CrB-type VB (Cmcm), -2.25% uniaxial strain along [100] by PBEsol+DMFT -> long-time d-shell moment in the paramagnet (maximum over sites) 0.038 μB, largest instantaneous d-electron local moment 1.760 μB, m*/m$_{band}$ 1.173
Zn$_{4}$Sn$_{3}$SiP$_{8}$ (C2), +1.2% biaxial strain in the (001) plane by PBEsol+D3(BJ) -> calculated smallest direct gap 1.093 eV
LaNiSnSi (Cmcm), +3.6% shear strain between [100] and [010] by SevenNet-0 (machine-learned potential) -> energy relative to the unstrained structure 1.340 meV atom⁻¹, shear stress 0.602 GPa
C$_{6}$H$_{8}$Cl$_{6}$Cu$_{2}$N$_{4}$ (P$\bar{1}$), -2.4% biaxial strain in the (001) plane, other dimensions held by SOGGA11 (remark: not the ground state) -> net magnetization 0.08 μB per atom
RbMgCuTe$_{2}$ (I$\bar{4}$m2) by DFT (r2SCAN) -> average volume per atom 30.1 Å^3/atom
TaVO$_{5}$ (Pmc2$_{1}$), +1.5% biaxial strain in the (001) plane by LAK -> effective mass of electrons 1.78 m_0
Ba$_{2}$SrFeO$_{6}$ (Fm$\bar{3}$m) by PBEsol+SOC -> net magnetization 0.40 μB per atom
Mg2CdZn2Se5 (I-4m2) by DFT-PBEsol -> average volume per atom 25.0 Å^3/atom
GaAl4Sb2As3 (I-4m2) by SG4 -> effective mass of electrons 0.14 m_0
LaZnGa$_{3}$ (I$\bar{4}$m2) by v2-sregTM -> density of states N(E) averaged over approximately E$_{F}$ ± 0.2 eV 0.271 states/eV per atom
NaInMoF$_{6}$ (P312) by DFT (r2SCAN) (remark: doubtful: the cell isn't fully relaxed) -> net magnetization 0.22 μB per atom
ZrGeO$_{4}$ (Cm) by LAK -> heat of formation -2.71 eV/atom
MgFe$_{3}$O$_{4}$ (Pm$\bar{3}$m), spins parallel by DFT-PBEsol -> average volume per atom 9.6 Å^3/atom
Ta$_{6}$W (C2/m), +3% biaxial strain in the (010) plane by SevenNet-l3i5 (machine-learned potential) -> average volume per atom 18.3 Å^3/atom
In2AlGaP2As2 (P1) by DFT (r2SCAN) -> calculated band-gap energy 0.98 eV
LiCa$_{2}$AgCl$_{6}$ (R3), -1% biaxial strain in the (0001) plane by DFT-PBEsol (remark: doubtful) -> hole effective mass (harmonic mean over directions) 3.602 m_0